Simulation summary

formula, symmetry, system, theory, remark, result
(10-10) Sn3Pd2Y3 surface, "P-62m, hexagonal", 6.5 Å film, DFT-r2SCAN, -, surface energy 1.3 J/m²
(11-20) Ta2CN surface, "P-6m2, hexagonal", 6.0 Å film, DFT-r2SCAN, -, density of states within about 0.2 eV of the Fermi level 0.539 states/eV per atom
Ca3Ag2Al7, R-3m, -, DFT-HSE06, doubtful: it includes the strain energy of another functional's geometry, formation energy -0.3 eV per atom
BiSbSi3S9, "P63, hexagonal", -, DFT-r2SCAN, -, hole mass (harmonic mean over directions) 1.227 m_e
HgCd3Se3Te, "P3m1, trigonal", "V_Cd[0] (site 2 of 3), 32-atom cell", DFT-r2SCAN, -, mean outward shift of the defect site's first shell of neighbours -0.141 Å; largest shift of a host atom 0.197 Å
wolframite TaInO4, "P2/c, monoclinic", "Re_Ta, 1 in 4", MS-B86bl, -, net spin moment of the cell 2 μB; largest spin moment on one atom 1.526 μB
AlCuZr, "P-6m2, hexagonal", "B_i[0], 36-atom cell", DFT-HSE06, -, density of states within about 0.4 eV of the Fermi level 0.400 states/eV per atom
ZrAgAl, Cmcm, "(110) surface, 9.1 Å film", DFT (LDA), doubtful: it includes the strain energy of another functional's geometry, surface energy 2.0 J/m²
PtIrTi, "P63/mmc, hexagonal", -, DFT-PBEsol, -, formation energy -0.8 eV per atom
Sn2Pt3, "Cmcm, orthorhombic", "V_Pt[0] (9-fold site), 30-atom cell, Pt-rich", PET-OMAD-S (machine-learned potential), -, formation energy 0.9 eV
Co5WTi6, "Immm, orthorhombic", -, DFT-r2SCAN, doubtful: it includes the strain energy of another functional's geometry, formation energy -0.3 eV per atom
DyAgCu4, I-4m2, -, DFT-PBEsol, -, calculated band gap 0.0 eV
CuH3NCl, "I213, cubic", "Br_Cl, 1 in 8", SCAN+rVV10, doubtful: it includes the strain energy of another functional's geometry, substitution energy 0.4 eV
(100) RhV7 surface, "I4/mmm, tetragonal", 10.4 Å film, DFT-r2SCAN, -, work function 4.7 eV
AgPd3La2P4, "P-4m2, tetragonal", "V_Pd[0] (4-fold site), 40-atom cell", v2-sregTM, -, density of states within about 0.4 eV of the Fermi level 0.335 states/eV per atom
(110) Zn4ScLa3 surface, "P4/mmm, tetragonal", 4.9 Å film, HSE03, -, calculated band gap 0.0 eV